DFT results

| Crystal | Case | Functional | Remark | Result |
|---|---|---|---|---|
| F interstitial in amorphous In-Ga-Zn-O (In:Ga:Zn = 1:3:2) | fluorine incorporated as fluoride, bridging gallium (1.98 Å) and indium (2.37 Å), defect charge -1 | r2SCAN meta-GGA | a learned potential made the glass | highest harmonic wavenumber of the defect's atoms, with the host held 379 cm-1; Bader charge of that F -0.82 e |
| reaction Hf(O)H2(g) + e⁻ → HfH2⁺(g) + O⁻(g) + e⁻ | - | r2SCAN-D4//ωB97X-D3(BJ) | not checked against measurements | thermochemical threshold energy at 0 K 13.60 eV |